Simulation summary

rhombohedral NaYTl2Cl6(10-10) surface (space group R-3, rhombohedral), 8.7 Å thick film | DFT (PBEsol) | surface energy: 0.3 J/m2
trigonal IrCu2(0001) surface (space group P-3m1, trigonal), 12.6 Å thick film | WC (remark: doubtful: it includes the strain energy of another functional's geometry) | surface energy: 1.9 J/m2
tetragonal Ca6AuAg(100) surface (space group I4/mmm, tetragonal), 10.4 Å thick film | DFT (PBEsol) | surface energy: 0.6 J/m2
monoclinic Y5Ir2(001) surface (space group C2/c, monoclinic), 10.6 Å thick film | r2SCAN+SOC (remark: doubtful: it includes the strain energy of another functional's geometry) | surface energy: 1.3 J/m2
IrGe (space group Pnma), (100) surface, 11.1 Å film | DFT-LDA (remark: doubtful: it includes the strain energy of another functional's geometry) | surface energy: 2.4 J/m2
tetragonal LuCuAs2(100) surface (space group P4/nmm, tetragonal), 9.5 Å thick film | MACE-MPA-0 (machine-learned potential) | surface energy: 1.0 J/m2
orthorhombic BaInAs(100) surface (space group Pnma, orthorhombic), 7.8 Å thick film | PET-OMat-S (machine-learned potential) | surface energy: 0.6 J/m2
tetragonal Ni4Si(110) surface (space group I4/m, tetragonal), 11.5 Å thick film | HSEsol (remark: doubtful: it includes the strain energy of another functional's geometry) | surface energy: 2.7 J/m2
monoclinic Rb2Li2PbO4(010) surface (space group C2/m, monoclinic), 5.1 Å thick film | r2SCAN meta-GGA | surface energy: 1.1 J/m2
hexagonal Mg3Y3AgZn2(10-10) surface (space group P-62m, hexagonal), 19.4 Å thick film | OFR2 (remark: doubtful: it includes the strain energy of another functional's geometry) | surface energy: 1.3 J/m2
orthorhombic KAuSe(010) surface (space group Cmcm, orthorhombic), 12.2 Å thick film | DFT-LDA (remark: doubtful: it includes the strain energy of another functional's geometry) | surface energy: 0.3 J/m2
tetragonal La3W2N6(101) surface (space group I4/mmm, tetragonal), 3.9 Å thick film | PET-OMAD-S (machine-learned potential) | surface energy: 1.0 J/m2
rhombohedral Mg2Sc2Ag3(0001) surface (space group R-3m, rhombohedral), 14.2 Å thick film | rMS-RPBEl (remark: doubtful: it includes the strain energy of another functional's geometry) | surface energy: 0.8 J/m2
rhombohedral InBiSe2(10-10) surface (space group R-3m, rhombohedral), 6.1 Å thick film | HSE06 hybrid DFT (remark: doubtful: it includes the strain energy of another functional's geometry) | surface energy: 0.2 J/m2
monoclinic Mg4PdBi(001) surface (space group C2/c, monoclinic), 10.5 Å thick film | TM (remark: doubtful: it includes the strain energy of another functional's geometry) | surface energy: 1.0 J/m2
hexagonal Ti3Co2Au3(10-10) surface (space group P-62m, hexagonal), 17.6 Å thick film | r2SCAN meta-GGA | surface energy: 2.5 J/m2